DFT results

formula, symmetry, system, theory, remark, result
"In-Ga-Zn oxide (amorphous, 2:3:1 metal atomic ratio)", -, "O atom (neighbours Ga at 1.85 Å (which has 4 O), In at 2.09 Å (5 O), In at 2.14 Å (4 O); 2.57 Å from the defect) at an O vacancy (charge +2; the missing O was bonded to 3 In; nearest metals In at 2.2 Å, In at 2.4 Å, In at 2.7 Å, Ga at 2.8 Å and Zn at 3.3 Å)", LAK with a full core hole on r2SCAN geometries, such values missed their lab check; a learned potential made the glass, O K-edge absorption onset shift relative to the same atom without the defect -0.11 eV; shift in the center of gravity of the O K-edge absorption relative to the same atom without the defect -0.28 eV
substitutional N on an O site near the amorphous Al2O3/amorphous In3GaZn2O8 interface, -, "0.1 Å deep in the a-In3GaZn2O8 layer measured from interface 1, bonded to 1 Al, 1 Ga and 1 In", TASK, one site in one model; includes a wider rearrangement of the stack; not converged with the cell's size; an unsure charge correction; its depth differs with its charge; the same calculation in HSE06 missed its lab check, effective U for charge state +4 0.81 eV; effective U for charge state +3 0.86 eV; effective U for charge state +2 -0.29 eV
P42/nmc tetragonal HfO2 containing 12.5% aluminum and 6.25% molybdenum on the metal sites, -, "no applied stress, one SQS realization with cell contents Hf26Al4Mo2O64", HSE, "not checked against measurements; the tetragonal cell is distorted, and is tetragonal only on average", calculated band gap (counting any defect levels) 3.65 eV
Ru, P63/mmc, "Cu-S complex formed by replacing two Ru atoms with one Cu and one S, 3.42 Å pair in a 96-site cell, parent sites 3.79 Å apart, 4 host atoms common to both first shells", r²SCAN, -, excess relaxation volume of the pair over the two separated defects combined 0.1 Å3; maximum host-atom displacement 0.07 Å; Bader charge on Cu 0.06 e; closest Cu-Ru contact 2.64 Å; distance of the copper atom from its nominal lattice position 0.01 Å; Bader charge on S -0.54 e
amorphous In-Ga oxide (In:Ga = 1:2), -, "Ga atom (bonded to 4 O; 2.70 Å from the defect) at interstitial H (charge +1; as a hydroxyl; nearest metals Ga at 2.5 Å, In at 2.6 Å, Ga at 2.7 Å, Ga at 2.8 Å and In at 3.2 Å)", HSE06 on r2SCAN geometries, such values missed their lab check; a learned potential made the glass, C_Q(⁷¹Ga) 13.2 MHz
amorphous Ga-Zn oxide (Ga:Zn = 5:1), -, "O atom (bonded to 2 Ga and 1 Zn; to 3 Ga and 1 Zn without the defect; 2.38 Å from the defect) at an O vacancy (charge +2; the missing O was bonded to 3 Ga; nearest metals Ga at 2.2 Å, Ga at 2.4 Å, Ga at 2.5 Å, Ga at 2.5 Å and Ga at 2.8 Å)", r²SCAN, "not checked against measurements; a learned potential made the glass; includes a lasting rearrangement of the glass; without the cell's charged background, about 0.2 eV higher per unit of positive charge; with the core hole its sign may differ", "O 1s binding energy shift in the initial-state approximation, relative to the O mean in the pristine film -0.10 eV; O 1s binding energy shift in the initial-state approximation, relative to the same atom without the defect 0.00 eV"
(0001) surface of β-Si3N4 terminated by OH (6.0 nm⁻²) and NH (6.0 nm⁻²), -, "etch step (*N)2(*NH)SiF + HCl(g) → (*N)2SiClF···*NH2 (HCl adding across the Si-N back bond (to *NH)), in-plane cell area of 1.50 nm²", rev-vdW-DF2//r2SCAN+rVV10, "not checked against measurements; the surface is metastable, as it has a lower form", initial-state adsorption energy E_ad (negative for binding) -0.34 eV
amorphous In-Ga-Zn oxide (In:Ga:Zn = 2:1:2), -, "In atom (bonded to 5 O and 1 H; to 6 O without the defect; 2.04 Å from the defect) at an O vacancy holding one H (charge -1; as H on metal; the missing O was bonded to 3 In and 1 Zn; nearest metals In at 1.8 Å, In at 2.2 Å, Zn at 2.2 Å, In at 2.3 Å and Zn at 3.7 Å)", LAK on r2SCAN geometries, "such values missed their lab check, which had only other elements; a learned potential made the glass; it may ionize in a larger cell; metals trap two of the electrons, and in HSE06 such forms are almost never as stable as charge +1", ¹¹⁵In quadrupole coupling C_Q (eQV_zz/h) 103 MHz
SiH3Cl* scission to SiH2Cl* + H* on Si-terminated PtSi (011) (axis convention b < a < c) precovered by 15.8 Si nm⁻², -, A = 1.58 nm², r2SCAN+rVV10//rev-vdW-DF2, the same calculation in rev-vdW-DF2 missed its lab check on clean surfaces' barriers; the search may have missed a lower arrangement of the layer, "forward barrier E_a,fwd, referenced to the adsorbed reactant 0.58 eV; saddle-point energy with respect to the gaseous reactant 0.20 eV"
Rh(hfac)(CO)2 adsorbed on Rh(211) precovered with 5.6 CH3 per nm², -, "1.78 nm² cell, hfac: hexafluoroacetylacetonate", rev-vdW-DF2, -, net Bader charge of the adsorbate -1.00 e; adsorption-induced work function shift Δφ 0.71 eV; harmonic ν_max of the adsorbate 2961 cm-1
parallel bilayer of MgCl2 in AbC CaB stacking, -, "site order: bottom to top, uppercase = anion", HSE06-D3(BJ) on r2SCAN+rVV10 geometries, "not checked against measurements; sensitive to the layer spacing, which this method didn't relax", energy difference ΔE from the AbC AbC configuration 52.95 meV per unit cell
wurtzite AlN, P63mc, "pair made of a C substitutional on N and a Hf substitutional on Al (C_N–Hf_Al), charge 0, C3v symmetry, atom: the defect's C, with 3 Al and 1 Hf as neighbours", r²SCAN, -, Einstein frequency along the stiffest axis (all other atoms fixed) 772 cm-1; middle principal Einstein frequency of the atom with the rest of the lattice held fixed 733 cm-1; Einstein wavenumber along the softest principal axis (all other atoms fixed) 731 cm-1
"bare α-quartz SiO2(0001), closed by siloxane bridges", -, "etch step (*O)4Si + HF(g) → (*O)3SiF + *OH (HF breaking the Si-O back bond), cell area 1.44 nm²", HSE06-D3(BJ)//r2SCAN+rVV10, not checked against measurements, "energy of reaction at the most stable site found, referenced to the separated reactants -0.99 eV"
Cp2MoH2(ads) → CpMoH2(ads) + Cp(ads) on Mo(321) with 10.8 O/nm² preadsorbed, -, A = 1.67 nm², rev-vdW-DF2, the saddle has no imaginary mode on a rigid slab, r(Mo···C) of the scissile bond in the transition structure 2.89 Å; Bader charge on the adsorbate in the transition state (net) -1.21 e
bare bixbyite In2O3(111), -, "recoil ejection of O from the surface, outward normal impulse on an outermost oxygen atom bound to the surface via 3 indium neighbors, 1.78 nm² simulation cell at 0 K", PBEsol on r2SCAN geometries, not checked against measurements; not converged with the k-mesh, frozen-geometry removal energy E_rem of neutral O 6.04 eV
adsorbate-free CoSi2(111) cut to expose an intact Si-Co-Si sandwich layer, -, "surface Si atom (bonded to 3 Co and 2 Si, and to I of the adsorbate; 0.1 Å below the adsorbate-free surface's top heavy atom; one of 2 alike) beside intact adsorbed SiI4, surface coverage 0.91 nm⁻²", PBEsol ΔSCF on r2SCAN+rVV10 geometries, "its lab check passed, but had no case like this; at best metastable, as a reacted form is lower", "Si 2p3/2 core-level binding energy (CLBE, Fermi-level reference, aligned to one measured peak) 99.27 eV; binding energy offset of the silicon 2p3/2 photoemission peak from the substrate's own peak -0.31 eV"
"Si DB (back bonds: 2 Ge, 1 Si) near the HfO2/SiO2/Si0.75Ge0.25(001) interface (Si0.75Ge0.25 pseudomorphic to Si)", -, "0.6 Å into the Si0.75Ge0.25 from interface 4, the lower (001) face of Si0.75Ge0.25 against SiO2, total charge 0, reaction: Si• + HF → Si-F + H", RPBE, one path at one site in one model; not checked against measurements, "reaction energy referenced to isolated reactants, with the products fully separated 0.96 eV"
TiSi, Pnma, "randomly distributed Ti_Si substitutional defects, defect concentration 12.0 per 100 sites overall, 24% on the Si sublattice, FM starting configuration, frozen lattice, orientationally averaged, 1/ρ = 1/ρ_↑ + 1/ρ_↓", r2SCAN + Kubo-Greenwood on PBEsol geometries, "spin mixing could raise it; may be somewhat high, as the method gives the perfect crystal a resistivity too; the host has few or slow carriers, so it may be off severalfold; some moments ended antiparallel, which may not be the lowest order; the lattice partly rebuilt itself on relaxing; a cell changed shape, which a film might not allow; this functional tends to overestimate metals' moments; relaxed without spin", ρ_res 193 μΩ cm; ρ_res/c (c = defect concentration) 16 μΩ cm per % of sites
amorphous In-Ga-Zn oxide (In:Ga:Zn = 1:2:1), -, "H atom (of a hydroxyl; nearest O at 0.973 and 2.24 Å; its O has Ga at 1.90 Å (which has 4 O), In at 2.27 Å (6 O), In at 2.60 Å (6 O)) at interstitial H (charge -1; as a hydroxyl; nearest metals Ga at 2.5 Å, In at 2.7 Å, In at 3.0 Å, Ga at 3.1 Å and Zn at 3.1 Å)", HSE06 on r2SCAN geometries, "such values missed their lab check, which had only other elements; a learned potential made the glass; it may ionize in a larger cell; metals trap two of the electrons, and in HSE06 such forms are almost never as stable as charge +1", C_Q(²H) 0.276 MHz; electric field gradient asymmetry parameter 0.06
monoclinic HfO2, -, "pair made of a Lu substitutional on Hf and an O vacancy (Lu_Hf–V_O), charge -1, on the O site with 4 Hf at 2.14 to 2.25 Å, atom: Hf with 6 O at 2.05 to 2.23 Å, 2.2 Å from the defect", r²SCAN, the vacancy's electrons may be shared out unevenly, net Bader charge on Hf in the ground state 1.97 e; Bader charge difference Δq of Hf (defective minus pristine crystal) -0.69 e
polar orthorhombic (Pca21) HfO2 with Gd on 12.5% of the cation sites and compensating vacancies on 3.12% of the O sites, -, "clamped to the polar phase's (001) plane at 0% biaxial strain, in its own lowest orientation, one quasi-random Hf28Gd4O62 cell", HSE06 on r2SCAN+rVV10 geometries, not checked against measurements, ΔE relative to the polar Pca2_1 film 0.0 meV per formula unit
gaseous SiCpH2, -, name: (cyclopentadienyl)dihydridosilicon, PBE0-D3(BJ)//ωB97X-D3(BJ), not checked against measurements, EA_ad 1.50 eV; anion VDE 2.21 eV
gas-phase dissociative ionization e⁻ + Zn(dmp)2 → Zn(dmp)⁺ + dmp + 2 e⁻, -, dmp: 3-dimethylaminopropyl, PBE0-D3(BJ)//ωB97X-D3(BJ), not checked against measurements, thermochemical threshold at 0 K 8.84 eV
InAlP2 in space group P-4m2 doped to 6.8×10²⁰ cm⁻³ with Si on the P sublattice (3.12% of sites), -, "ordered alloy, neutral dopants in a periodic supercell, undoped r2SCAN lattice parameters, without SOC", TASK on r2SCAN geometries, not checked against measurements; its carriers are neither clearly free nor bound; the valence band edge is ill-defined, "calculated average energy above E_v of the dopant-induced gap band in the minority-spin channel 0.36 eV; calculated low-energy edge of the spin-minority impurity band (IB) in the forbidden gap, measured from the VB top 0.23 eV; calculated upper edge of the minority-spin impurity band in the gap, measured from the valence band maximum 0.53 eV; percentage occupancy of the spin-down (minority) impurity band in the gap 1 %; Si site-projected character of the minority-spin impurity band (IB) within the bandgap 19 %; percentage of the dopant-induced minority-spin band in the gap residing on the atoms next to silicon 26 %"